At the DD-PBE0 on HSE06 geometries level, Tc on Ga's site in InGaZnO4 [P2/m] (Ga and Zn ordered in rows, charge +3, spin 1/2, about Cs symmetry, nucleus: In with 6 O at 2.11 to 2.37 Å, 3.7 Å from the atom with the most spin, mean of 2 alike) shows a ∫(ρ↑ − ρ↓) dV over the atom's Voronoi cell of 0.001 electrons.
According to RPBE, a single Rh atom adsorbed on a pseudomorphic Cu single layer on Rh(111) (remark: the same calculation in r2SCAN+rVV10 missed its lab check on metal adatoms; the added element's arrangement is assumed) has an adsorption energy relative to the free atom (negative = bound) of -3.197 eV.
At the PBE0-D3(BJ)//ωB97X-D3(BJ) level, the gas-phase dissociative ionization e⁻ + W(CO)4(NCMe) → W(CO)3(NCMe) + CO⁺ + 2 e⁻ (NCMe: acetonitrile) (remark: not checked against measurements) shows a thermodynamic threshold (T = 0 K) of 15.94 eV.
According to r2SCAN with HSE06 band edges, the point defect Mo<sub>i</sub> in cubic STO [No. 221] (remark: a lower state may be missing; an unsure finite-size correction; such peaks were too low in GaN) has a peak emission energy E<sub>em</sub> for hole capture at charge +5 (if radiative) of 1.11 eV.
At the transition-state theory on optB88-vdW//r2SCAN+rVV10 level, the reaction [C2H3O2]* + AlMe2(OiPr) → Me* + [C2H3O2]AlMe(OiPr)* (AlMe2(OiPr) = isopropoxodimethylaluminium) at a full inhibitor layer of acetic acid (bound by AcOH → C2H3O2* + ½ H2; 7.6 per nm²) on bare Ru(0001) (1.57 nm² cell, gas at 10 Pa) (remark: not checked against measurements; the product can fall back, so it assumes a further step that takes 1 s; with estimated vibrations) shows a log₁₀ of the net reaction rate per surface site (s⁻¹) at 150 °C, side reactions ignored of -12.2, a log₁₀ of the net reaction rate per surface site (s⁻¹) at 250 °C, side reactions ignored of -10.4 and a log₁₀ of the net reaction rate per surface site (s⁻¹) at 350 °C, side reactions ignored of -9.9.
At the DD-RSH-CAM level, interstitial As in zinc-blende CdS [F-43m] shows a distance between As and its nearest neighbor S in the +1 charge state of 2.29 angstrom and a distance between As and its nearest neighbor S in the 0 charge state of 2.19 angstrom.
At the DFT (r2SCAN) level, a Ga atom (neighbours O at 1.82, 1.89, 1.90 and 1.92 Å; nearest metal Zn at 3.03 Å; 4.65 Å from the defect) at an O vacancy (charge +1; the missing O was bonded to 2 Ga and 1 Zn; nearest metals Ga at 1.6 Å, Zn at 2.6 Å, Ga at 2.7 Å, Ga at 2.9 Å and Ga at 3.1 Å) in amorphous 1:2:1 indium-gallium-zinc oxide (remark: a learned potential made the glass; this form is never the stable one in HSE06) shows a s contribution to the local spin moment in the PAW sphere of 0.005 electrons, an on-site p spin magnetisation within the PAW radius of 0.004 electrons and a d spin density integrated over the atom's PAW sphere of 0.002 electrons.
At the optB88-vdW//rev-vdW-DF2 level, SiH<sub>3</sub>I adsorbed on Ru/Si-terminated CsCl-type RuSi(110) (remark: the same calculation in rev-vdW-DF2 missed its lab check; a pose with a barely broken bond is lower; some starts fell apart, so it may be short-lived) shows a surface binding energy of the adsorbate, E<sub>b</sub> (negative if bound) of -1.59 eV and a formation energy E<sub>f</sub> with respect to gaseous SiH<sub>4</sub>, HI and H<sub>2</sub> of -2.25 eV.
At the r2SCAN + T-matrix and Boltzmann transport level, Sr on Ga's site in zinc-blende GaAs [F-43m] (charge -1, Sr relaxed off the site, no free-carrier scattering) (remark: this method missed its lab check on dopants that give free carriers; the defect's scattering is probably a little low; rough, as an atom is too loosely held to be harmonic) shows a lattice thermal conductivity at 300 K for a defect concentration of 1 × 10¹⁷ cm⁻³ of 42.3 W m-1 K-1, a phonon thermal conductivity at 300 K and a defect density of 1 × 10¹⁸ cm⁻³ of 40.2 W m-1 K-1, a lattice thermal conductivity at 300 K for a defect concentration of 1 × 10¹⁹ cm⁻³ of 31.7 W m-1 K-1, a lattice contribution to the thermal conductivity at 300 K with 1 × 10²⁰ defects per cm³ of 16.5 W m-1 K-1 and a lattice part of the thermal conductivity at 300 K with 1 × 10²¹ defects per cm³ of 5.54 W m-1 K-1.
According to B2GP-PLYP-D3(BJ)//ωB97X-D3(BJ), gaseous SnH2(py) (name: dihydrido(pyridine)tin) (remark: not checked against measurements) has an IP_vert of 7.37 eV, an IP_ad of 6.80 eV, a VEA of 0.13 eV, an adiabatic electron affinity EA_ad of 0.51 eV and a vertical detachment energy of the anion of 0.73 eV.
At the HSE06 on r2SCAN+rVV10 geometries level, GaN:Zn,O (rock salt, Zn cation fraction 4.17%, O anion fraction 4.17%) (0 GPa, Ga<sub>46</sub>Zn<sub>2</sub>N<sub>46</sub>O<sub>2</sub> quasirandom supercell, single configuration) (remark: not checked against measurements) shows a valence-band-edge shift from the wurtzite phase, referenced to the anions of 0.16 eV and a conduction band edge position relative to the wurtzite conduction band edge, aligned at the anions of -1.00 eV.
At the PBEsol + dilute-defect thermodynamics level, PtAl2 [Fm-3m] (0.2 at.% excess Al) (remark: the same calculation in r2SCAN missed its lab check on diffusion in compounds) shows a Q<sub>eff</sub> (E<sub>f</sub> + E<sub>m</sub>) for diffusion via Al vacancies at 300 °C of 3.49 eV, an effective activation energy for divacancy-mediated diffusion at 300 °C (formation + migration) of 4.03 eV, a total effective activation energy Q for diffusion by Al_i at 300 °C, sum of interstitial formation and migration terms of 1.29 eV and a total effective activation energy Q for diffusion by Pt_i at 300 °C, sum of interstitial formation and migration terms of 3.59 eV.
According to hybrid DFT (HSE06), the O<sub>N</sub>–V<sub>Ga</sub> complex in wurtzite gallium(III) nitride (charge 0, spin 1, about Cs symmetry, nucleus: Ga with 4 N at 1.92 to 1.95 Å, 1.92 Å from the atom with the most spin, mean of 2 alike, the higher in isotropic coupling's size of 2 such) (remark: the ground state is unsure; the isotropic part lacks core polarization) has an A<sub>iso</sub>(⁶⁹Ga) of -51.2 MHz and a ⁶⁹Ga anisotropic hyperfine parameter b (A∥ = a + 2b) of 0.41 MHz.
According to r2SCAN+rVV10, RuO<sub>4</sub> on a Si(100)-(2×1) slab whose dimers each hold one OH and one H, with all OH on the same side of the row (coverage 0.85 per nm², reacted: split into RuO2 (on Si) and 2 × O (on Si), 2 Ru-O bonds opened) (remark: not checked against measurements; other products may be lower) has a reactive adsorption energy relative to the gas-phase molecule (negative = exothermic) of -7.89 eV.
According to transition-state theory on r2SCAN+rVV10, the reaction Si-O + H2 → Si-H + H-O of one molecule with one Si-O bond in phosphosilicate glass with one P to eight Si (modelled as Si32P4O74) (at one 1.63 Å bond picked for a low transition state, with the attacked Si bonded to 4 O, and the leaving O to 2 Si at an angle of 127° to the bond) (remark: not checked against measurements; the glass is a bond-switching model; no tunnelling or back reaction) has a base-10 logarithm of the ZPE-inclusive rate prefactor in s⁻¹ at 900 °C of 9.6.
According to r2SCAN+rVV10, a Ru adatom on Ag(110) (remark: the adatom is metastable, as it's lower once it enters or rearranges the surface) has an energy change on exchange with a surface atom of -0.242 eV.
At the rev-vdW-DF2//r2SCAN+rVV10 level, the reaction N(g) → N(surface) on initially bare Mo(100), after adsorbing 5.1 N per nm² (0.79 nm² cell) (remark: r2SCAN+rVV10 missed its lab check; r2SCAN+rVV10's magnetism here may be an artefact) shows an avg. reaction energy, zero to current coverage of -7.73 eV.
According to DFT (r2SCAN), one fluorine atom introduced into the amorphous TiN structure (one cell, most stable site, distances to neighboring Ti atoms 2.07, 2.14 and 2.57 Å, without ZPE correction) (remark: not checked against measurements; a cell of the glass isn't fully settled; a most stable site has a host atom moved to another place, and a lower one may have been missed; a learned potential made the glass) has an absorption energy per atom at the most stable site relative to F<sub>2</sub> gas of -4.92 eV.
According to transition-state theory on r2SCAN+rVV10, dichlorobis(cyclopentadienyl)hafnium adsorbed on a full inhibitor layer of acetic acid (bound by AcOH → C2H3O2* + ½ H2; 6.7 per nm²), less one molecule per cell, on bare (111) face of copper (surface cell area 1.48 nm², p = 10 Pa) (remark: not checked against measurements; the inhibitors move aside, over an unknown barrier; with estimated vibrations) has a log10 of the equilibrium fractional coverage by the intact molecule at 250 °C, ignoring reactions of -8.1.
According to DFT (r2SCAN), a Ga atom (bonded to 4 O; 3.15 Å from the defect) at interstitial H (charge -1; as H on metal; nearest metals Zn at 1.6 Å, Ga at 2.6 Å, Ga at 2.7 Å, Ga at 3.1 Å and Ga at 3.1 Å) in amorphous 2:3:1 indium-gallium-zinc oxide (remark: such values missed their lab check; a learned potential made the glass; usually not the lowest form at this charge) has a quadrupole interaction constant C_Q of the ⁷¹Ga nucleus of -18.8 MHz and a η<sub>Q</sub> of 0.19.
At the r2SCAN+rVV10//rev-vdW-DF2 level, a layer of SiH<sub>3</sub> adsorbed on the silicon-terminated (021) face of C49-TiSi<sub>2</sub> (indexed with a < c < b) (A = 1.36 nm²) (remark: not checked against measurements) shows an adlayer formation energy per adsorbate at 0.7/nm², with gaseous SiH<sub>4</sub> and H<sub>2</sub> as reference states of -1.04 eV, an adlayer formation energy per adsorbate at 3.7/nm², with gaseous SiH<sub>4</sub> and H<sub>2</sub> as reference states of -0.79 eV, an adlayer formation energy per adsorbate at 5.2/nm², with gaseous SiH<sub>4</sub> and H<sub>2</sub> as reference states of -0.70 eV, an adlayer formation energy per adsorbate at 8.8/nm², with gaseous SiH<sub>4</sub> and H<sub>2</sub> as reference states of -0.24 eV and an adlayer formation energy per adsorbate at 9.6/nm², with gaseous SiH<sub>4</sub> and H<sub>2</sub> as reference states of -0.12 eV.
According to r2SCAN+rVV10, a surface F atom (bonded to 4 Y; 1.6 Å below the surface's top heavy atom) of fluorinated (111) surface of cubic bixbyite Y<sub>2</sub>O<sub>3</sub> with 9.3 F atoms per nm² (remark: one of several forms of this termination) has a shortest F-Y bond distance of 2.26 angstrom and a maximum F–Y bond length of 2.82 angstrom.
At the optB88-vdW//r2SCAN+rVV10 level, the reaction HfCl4 → HfCl3* + Cl* at a full inhibitor layer of acetic acid (bound by AcOH + OH* → C2H3O2* + H2O; 6.7 per nm²), less one molecule per cell, on OH-terminated amorphous HfO<sub>2</sub> (6.7 OH nm⁻²) (supercell area of 1.19 nm²) (remark: not checked against measurements; one patch of a glass that a learned potential made) shows a ΔE<sub>rxn</sub> (separated reactants → adsorbed products) of -0.53 eV.
According to DLPNO-CCSD(T)/CBS//B3LYP-D4 plus ωB97M-V/SMD solvation, the aq. reaction producing SiF(NH<sub>2</sub>)<sub>2</sub>(ONH<sub>2</sub>) + SiH<sub>3</sub>(NH<sub>2</sub>) from NH<sub>2</sub>OH + SiF(NH<sub>2</sub>)<sub>2</sub>(NHSiH<sub>3</sub>) (pure water as a continuum only, non-dissociated solutes at 1 mol/L) (remark: checked against only a few measurements) has a ΔG<sub>rxn</sub> at 25 °C of -24.9 kJ mol⁻¹.
At the ωB97M-V//ωB97X-D3(BJ) level, the gas-phase abstraction TaCl5 + SiCl3 → TaCl4 + SiCl4 (remark: this method missed its lab check on transition metals' reaction enthalpies; strong spin-orbit coupling is left out) shows a molar reaction enthalpy Δ<sub>r</sub>H at T = 298 K of -122.7 kJ mol⁻¹, a free enthalpy of reaction Δ<sub>r</sub>G at 100 °C and 1 bar of -121.1 kJ mol⁻¹, a free enthalpy of reaction Δ<sub>r</sub>G at 200 °C and 1 bar of -120.5 kJ mol⁻¹, a free enthalpy of reaction Δ<sub>r</sub>G at 300 °C and 1 bar of -119.8 kJ mol⁻¹ and a free enthalpy of reaction Δ<sub>r</sub>G at 400 °C and 1 bar of -119.0 kJ mol⁻¹.
According to r2SCAN+rVV10, the etch step (*Ge)(*Si)SiCl2 + HCl(g) → (*Si)SiCl3 + *GeH (HCl breaking the Si-Ge back bond; once the site has reacted with 1 Cl2) on Si0.5Ge0.5(100)-(2×1), with one Cl on each dimer atom (1.22 nm² cell) (remark: includes the strain of a crowded layer; one random arrangement of the alloy) has an interatomic Si-Cl distance in the activated complex (bond made by the reaction) of 2.30 angstrom, an interatomic Ge-H distance in the activated complex (bond made by the reaction) of 1.82 angstrom, a r(Cl-H) at the TS, bond broken of 1.73 angstrom, a r(Si-Ge) at the TS, bond broken of 2.64 angstrom and a ν<sub>imag</sub> of the transition state (lower bound) of 839 cm-1.
According to PBEsol on r2SCAN+rVV10 geometries, a freestanding (100)-oriented film of θ-phase Al<sub>2</sub>O<sub>3</sub> (C2/m, 4 cation layers thick) (11.8 x 2.9 x 5.6 Å reference cell for hkl, uncovered surfaces) (remark: not checked against measurements) has a surface energy per unit area (mean of both faces) of 0.7 J/m2, an energy relative to the bulk α (corundum, R-3c) phase of 279.5 meV per cation, an energy of the crystal that it was cut from relative to the bulk α (corundum, R-3c) phase of 94.7 meV per cation and a magnitude of the vacuum potential step across the slab of 0.00 eV.
According to transition-state theory on rev-vdW-DF2//r2SCAN+rVV10, the reaction Ru(EtCp)2 → C14H17Ru* + H* (by C-H scission, on the surface's metal atoms; Ru(EtCp)2 = bis(ethylcyclopentadienyl)ruthenium) at a full inhibitor layer of hexanethiol (bound by HexSH → C6H13S* + ½ H2; 5.6 per nm²) on clean TiN (100) facet (surface cell area 1.78 nm², p = 10 Pa) (remark: not checked against measurements; from a constrained structure, not a true saddle; its electronic state is in doubt; with estimated vibrations) has an Arrhenius E<sub>a</sub> of the reaction from the adsorbed state at 250 °C of 7.05 eV and a log10 of the forward rate constant from the adsorbed state (s⁻¹) at 250 °C of -54.4.
At the rev-vdW-DF2//r2SCAN+rVV10 level, the reaction Ru(EtCp)2 → C14H17Ru* + H* (by C-H scission, and then H2O leaves to the gas; Ru(EtCp)2 = bis(ethylcyclopentadienyl)ruthenium) at a full inhibitor layer of aniline (bound by aniline + OH* → C6H6N* + H2O; 4.2 per nm²), less one molecule per cell, on Cu<sub>2</sub>O(100) with 5.6 bridging OH/nm² (model of native copper oxide) (supercell area of 1.43 nm²) (remark: not checked against measurements) shows a ΔE<sub>rxn</sub> (separated reactants → adsorbed products) of 0.58 eV and an overall reaction energy, separated reactants to separated products of 1.53 eV.
According to optB86b-vdW, an untwisted (0°) bilayer of ZrSe<sub>2</sub> atop GaSe with the bottom-to-top stacking sequence AbbA BcA (stacking listed bottom to top, anions in uppercase, layers strained to a common in-plane lattice constant) (remark: not checked against measurements; sensitive to the choice of valence shells) has an interlayer distance between facing atomic planes of 3.093 angstrom.
According to DFT (PBEsol), wurtzite GaN with Ca on 25% of the cation sites and Si on 25% of the cation sites (stress-free, one quasi-random Ga24Ca12Si12N48 cell, single domain) (remark: not checked against measurements) has an elastic stiffness coefficient c11 (Voigt notation) of 227 GPa, an elastic stiffness coefficient c12 (Voigt notation) of 114 GPa, an elastic stiffness coefficient c13 (Voigt notation) of 101 GPa, an elastic stiffness coefficient c33 (Voigt notation) of 242 GPa and an elastic stiffness coefficient c44 (Voigt notation) of 71 GPa.
At the r2SCAN+rVV10 level, a free-standing (001) film of 6 cation layers cut from polar orthorhombic (Pca21) ZrO2 (polar axis c, with 1 HCl taken up on each face per 27 Å² cell, faces named by its polarization as cut) (remark: not checked against measurements; the film left that phase as it relaxed, and what it became depends on the search) shows a mean bond length of oxygen with 4 cation neighbours on the negatively polarised face of 2.21 angstrom, a mean net atomic charge from Bader analysis for oxygen bonded to 4 cations on the face at the negative end of the polarisation of -1.35 e, an average M–OH distance for OH bridging 2 metal centers on the P− side of 2.17 angstrom and a mean Bader charge on OH bonded to 2 cations at the negative polar face of -0.68 e.